Compound & Space group & Method & Result & measured \\
\hline
LiOH & P4/nmm & rev-vdW-DF2 & crystallographic density Dx 1.47 g/cc; energy relative to the most stable decomposition products -64 meV/atom & density = 1.45 g/cm³ (tetragonal) \\
LiInBi2 & P4/mmm, tetragonal & r2SCAN+rVV10 & crystallographic density Dx 8.43 g/cc; energy of cohesion 2.48 eV per atom; DOS at the Fermi level 0.395 per eV per atom & - \\